Computed values

[DFT-r2SCAN] SmFe4P12 [Im-3]: K0 = 166 GPa